We ran r2SCAN on CaNiPd (Imma) and found that its elastic constant (C11) is 163 GPa, its elastic constant (C12) is 63.6 GPa, its elastic constant (C13) is 83.8 GPa, its elastic constant (C22) is 173 GPa, its elastic constant (C23) is 76.3 GPa and its elastic constant (C33) is 145 GPa.
We ran r2SCAN on TlBa2SbO6 (Fm-3m) and found that its elastic constant (C11) is 217 GPa, its elastic constant (C12) is 92.5 GPa and its elastic constant (C44) is 68.7 GPa.
When Ga4Ca3Ge4 (No. 12) is calculated with r2SCAN, the elastic constant (C11) is 112 GPa, the elastic constant (C12) is 41.2 GPa, the elastic constant (C13) is 31.8 GPa, the elastic constant (C22) is 105 GPa, the elastic constant (C23) is 37.1 GPa and the elastic constant (C33) is 75.5 GPa.
We ran r2SCAN+rVV10 on ZrMnSe4 (No. 12) and found that its elastic constant (C46) is -11.4 GPa.